r²SCAN gives an O atom (bonded to 1 In, 1 Ga and 1 Zn; to 2 In, 1 Ga and 1 Zn without the defect; 3.65 Å from the defect) at an O vacancy holding two H (charge 0; as two H on metals; the missing O was bonded to 2 Ga and 1 Zn; nearest metals Ga at 1.9 Å, Zn at 2.1 Å, Ga at 2.2 Å, In at 3.4 Å and Ga at 3.7 Å) in InGaZnO4 in a low-density amorphous state at 5.24 g/cm³ (remark: not checked against measurements; a learned potential made the glass; with the core hole its sign may differ) an O 1s binding energy shift without final-state effects, relative to the O average in the defect-free film of 0.35 eV and an initial-state ΔBE(O 1s) vs. the same atom without the defect of -0.08 eV.